Calculations on TiN on 2.3 nm HfO2 and 0.5 nm SiO2, oxygen plane with 3 N with VASP (PBE) yield a threshold voltage of -0.000797 V, a base-10 logarithm of the gate leakage current density of -3.59 A/cm² and an effective work function of 4.20 eV. With VASP (PBE), we obtain for TiC/HfO2 (1.8 nm)/SiO2 (0.7 nm) stack with 2 N in the O plane, 4 Al in the contact plane and 2 B in the second plane a threshold voltage of -0.447 V, a base-10 logarithm of the gate leakage current density of -0.748 A/cm², a channel sheet density Ns of 18.9 10¹²/cm² and an effective work function of 3.76 eV.